Simulation summary

PBEsol on r2SCAN+rVV10 geometries gives a perovskite cell of 8 CaTiO3 units with co-substitution of 6 Ca by Nd and 6 Ti by Al (one quasi-random atomic arrangement, vanishing stress tensor, symmetry Pm, pseudo-cubic axes a, b, c from shortest to longest) (remark: not checked against measurements) a mean Born effective charge Z*aa of Al of 2.93 e, an average Z*bb(Al) of 3.19 e, a mean Born effective charge Z*cc of Al of 3.23 e, a mean Born effective charge Z*aa of Ti of 6.67 e, an average Z*bb(Ti) of 5.20 e and a mean Born effective charge Z*cc of Ti of 5.11 e. PBEsol on r2SCAN+rVV10 geometries gives perovskite BaZrO3 with 1 Al substituting for Zr and 1 H interstitial per 8 formula units (unstressed, most stable arrangement identified, Pm space group, pseudo-cubic notation with a ≤ b ≤ c) (remark: not checked against measurements; its symmetry isn't settled) a mean Born effective charge Z*aa of Al of 3.66 e, an average Z*bb(Al) of 3.79 e, a mean Born effective charge Z*cc of Al of 3.35 e, a mean Born effective charge Z*aa of O of -2.85 e, an average Z*bb(O) of -2.83 e and a mean Born effective charge Z*cc of O of -2.81 e.